Computed values

Formula & Symmetry & Case & Theory & Remark & Result \\
\hline
O-transfer step from adsorbed CCCH$_2$CH$_2$C(O)O to the Ir(100) surface, CCCH$_2$CH$_2$C(O)O* → CCCH$_2$CH$_2$CO* + O* & - & - & RPBE//rev-vdW-DF2 & - & transition-state energy relative to the adsorbed reactant 0.53 eV \\
clean (110)-oriented GaAs surface & - & Si atom (in Cl5Si2; bonded to 2 Cl and Si, and to As of the surface) of reacted Si2Cl6 (split into Cl5Si2 (on As) and Cl (on Ga)), coverage 0.74 per nm² & r2SCAN on r2SCAN+rVV10 geometries & other products may be lower & atoms-in-molecules (AIM) charge on Si in the ground state 1.85 e; QTAIM charge of Si in the presence of the core hole, including the hole's charge 0.72 e; extra electrons in the adsorbate's Bader volumes with the core hole relative to the ground state (overestimate of charge transfer) 0.82 \\
m-ZrO$_2$ & - & (Sr$_{Zr}$ + N$_{O}$) complex, in its lowest form at each charge & DD-r2SCAN & the supercell may bias an open shell's anisotropy; not checked against measurements & sensitivity of the defect formation energy to biaxial tensile strain in the (001) plane, charge state +2, electron chemical potential at the VBM -143 meV/%; dE^f/dε under [100] uniaxial tension, charge state +2, E$_F$ = E$_V$ -68 meV/% \\
GaInZnO$_4$ & R3m & Si$_{i}$ center, ordered model, charge +4, no free-carrier scattering, 1e20 defects/cm³ & r2SCAN + T-matrix and Boltzmann transport & this method missed its lab check on dopants that give free carriers; the defect's scattering is probably a little low; the real, disordered material conducts heat much less well; rough, as an atom is too loosely held to be harmonic; its structure depends on the supercell's size & κ$_L$ (⊥ c, 300 K) 10.9 W/m-K; κ$_{ph}$(300 K) along c 7.55 W/m-K \\
gas-phase RhF$_6$···Ga(CH$_3$)$_3$ adduct formed prior to ligand exchange to Rh(CH$_3$)F$_5$ and Ga(CH$_3$)$_2$F & - & quartet & ωB97X-D3(BJ) & - & Rh–F distance (bond broken in the reaction) 1.96 angstrom; Rh-F Mayer bond order (bond broken by the reaction) 0.50; Ga–C distance (bond broken in the reaction) 1.94 angstrom; Ga-C Mayer bond order (bond broken by the reaction) 1.14; Rh–C separation for the bond created by the reaction 4.08 angstrom; Mayer bond order for the rhodium–carbon bond established in the course of the reaction 0.00 \\
amorphous In-Ga-Zn oxide (In:Ga:Zn = 3:2:1) & - & O atom (bonded to 1 In and 2 Ga; 3.27 Å from the defect) at interstitial H (charge -1; as a hydroxyl; nearest metals Ga at 2.3 Å, Zn at 2.6 Å, In at 2.7 Å, Ga at 2.7 Å and Ga at 3.0 Å) & DFT-r2SCAN & not checked against measurements; a learned potential made the glass; it may ionize in a larger cell; metals trap two of the electrons, and in HSE06 such forms are almost never as stable as charge +1; without the cell's charged background, about 0.2 eV higher per unit of positive charge; with the core hole its sign may differ & O 1s binding energy shift without final-state effects, relative to the O average in the defect-free film 0.50 eV; change in the atom's initial-state O 1s binding energy on introducing the defect -0.01 eV \\
amorphous Ta2O5 with 4.7 OH per nm² & - & C atom (in C8H20N2OTa; bonded to N and 3 C) of the adsorbed product of the step O-Ta(NtBu)(NEt2)2* + H2O → O-Ta(NtBu)(NEt2)(OH)* + HNEt2 (earlier: Ta(NtBu)(NEt2)3 binds at O-H and loses NEt2 as HNEt2), coverage 0.79 per nm² & r2SCAN+rVV10 & one small patch, and a learned potential made the glass; the surface is metastable, as it has a lower form; the product may have lower forms & length of the C–N bond 1.44 angstrom; d(C–C) 1.53 angstrom; z coordinate relative to the highest non-hydrogen atom of the slab without adsorbate 0.0 angstrom \\
3C-SiC & F-43m & B on C's site next to B on Si's site, 3C polytype, charge +1, spin 1/2, about Cs symmetry, nucleus: C with 4 Si at 1.88 to 1.91 Å, 2.96 Å from the atom with the most spin, mean of 2 alike & r2SCAN on HSE06 geometries & probably depends on the cell's size; in a test radical the isotropic part was over 25% off the all-electron value & isotropic HFCC for ¹³C 7.55 MHz; ¹³C anisotropic hyperfine parameter b (A∥ = a + 2b) 3.83 MHz \\
reaction Ru(CH2CHCHCH2)(PhEt)* → Ru(CH2CHCHCH2)* + PhEt* on Ru(10-15) precovered with 5.9 O per nm² & - & 1.69 nm² cell, PhEt: ethylbenzene & RPBE//rev-vdW-DF2 & the layer rearranges into a higher form than its reference, and a lower one may exist; the search may have missed a lower arrangement of the layer; a lower path, on which other bonds change too, may exist; the clean surface's value is doubtful; only an estimate, as no saddle converged & transition-state energy relative to that on the clean surface, both referenced to the gas phase 2.34 eV \\
Si(100)-2×1 with the dangling bond of every dimer atom saturated by one F & - & etch step (*Si)2SnF2 → the surface without it + SnF2(g) (SnF2 leaving; once the site has reacted with 1 F2; Sn in place of the reacting Si atom), 1.18 nm² cell & HSE06-D3(BJ)//r2SCAN+rVV10 & r2SCAN+rVV10 missed its lab check on barriers; a higher saddle may lie on the way; the saddle covers only a later part of the step; the saddle may be that of another motion & activation barrier 1.44 eV; effective activation energy E$_a$,eff (largest rise from any state to any subsequent state, desorption included) 2.21 eV \\
Ge-I & - & (Va$_{Ge}$ + Va$_{Ge}$) complex, in its lowest form at each charge & DFT-HSE06 & the spin is unsure & formation enthalpy change ΔH$_f$ of the defect (q = -3, E$_F$ = E$_{VBM}$) at -1.5% hydrostatic volumetric strain -210 meV; formation enthalpy change ΔH$_f$ of the defect (q = -3, E$_F$ = E$_{VBM}$) at +1.5% hydrostatic volumetric strain 169 meV; E$_f$(ε) − E$_f$(0) for charge state q = -3 with E$_F$ at the VBM, biaxial strain ε = -2% in the (001) plane, most favorable orientation -858 meV; E$_f$(ε) − E$_f$(0) for charge state q = -3 with E$_F$ at the VBM, biaxial strain ε = +2% in the (001) plane, most favorable orientation -384 meV; E$_{form}$(ε = -1%) − E$_{form}$(ε = 0), uniaxial σ ∥ [110], q = -3, E$_F$ = E$_V$, lowest-energy orientation -374 meV; E$_{form}$(ε = +1%) − E$_{form}$(ε = 0), uniaxial σ ∥ [110], q = -3, E$_F$ = E$_V$, lowest-energy orientation -92 meV \\
wurtzite AlN & P6$_3$mc & (Zr$_{Al}$ + Si$_{Al}$) complex, charge 0, spin 1, about C1 symmetry, nucleus: Zr with 5 N at 2.12 to 2.67 Å, part of the defect and with the most spin & r2SCAN on HSE06 geometries & not checked against measurements & e²qQ/h (⁹¹Zr) 15.0 MHz \\
sinoite (Si$_2$N$_2$O) & - & vanadium-on-silicon substitution, charge +1, atom: N with 2 Si at 1.76 Å and 1 V at 1.77 Å, 1.8 Å from the defect & PBEsol ΔSCF on r2SCAN geometries & such values missed their lab check & change in nitrogen 1s binding energy from its perfect-crystal value 0.80 eV \\
fluorite CaF$_2$ & - & (H$_{i}$ + La$_{Ca}$) complex, charge 0, C4v symmetry, atom: the defect's H, with 1 La, 8 F and 3 Ca as neighbours & DFT-r2SCAN & - & on-site force constant along the stiffest axis (all other atoms fixed) 4.40 eV/Å²; intermediate principal value of the onsite force-constant tensor Φ$_{ii}$ (all other atoms clamped) 3.36 eV/Å²; on-site force constant along the softest direction (all other atoms fixed) 3.30 eV/Å²; harmonic zero-point energy difference (H minus D) 53 meV \\
heavily doped InAs (F-43m) with 3.12% substitution of In by Ga ([Ga] = 5.6×10²⁰ cm⁻³) & - & periodic array of neutral dopants, at the undoped r2SCAN+rVV10 lattice, no spin-orbit coupling & LAK on r2SCAN geometries & not checked against measurements & impurity scattering potential for electrons (rms matrix element times cell volume) at q = 0.90 Å⁻¹ and 1.27 eV from the conduction band edge 73 eV Å³ \\
Y/Mo-codoped Hf$_{0.5}$Zr$_{0.5}$O$_2$ in the antipolar Pbca phase, 12.5 cation% Y and 6.25 cation% Mo & - & stress-free, one quasi-random Hf13Zr13Y4Mo2O64 cell & HSE06 on r2SCAN+rVV10 geometries & not checked against measurements & relative energy (polar Pca2_1 phase = 0) 5.7 meV per formula unit \\